| formula | case | method | remark | result |
|---|---|---|---|---|
| Ca-substituted perovskite SrZrO3 (6 Ca on Sr sites per 8 formula units) | single quasirandom supercell with P21/m symmetry at zero stress | r²SCAN+rVV10 | not checked against measurements | largest O displacement magnitude u_max from ideal positions 0.65 angstrom |
| CH3Cl on Si-terminated TiSi(210) (b < c < a setting) | - | rev-vdW-DF2 | this method missed its lab check | adsorption energy, with more negative values meaning stronger binding -0.73 eV; E_f [CH4(g)/HCl(g)/H2(g) reference] 0.12 eV |